Simulation summary

Task: estimate the B3LYP-D4/C-PCM with 12 explicit outer waters result for the aqueous [La(H2O)9]³⁺ ion (tricapped trigonal prismatic, singlet).
Answer: average La–OH₂ bond length 2.680 Å, average number of H-bonds donated to outer-shell waters 17 and average number of HBs accepted from the outer solvating waters 5.5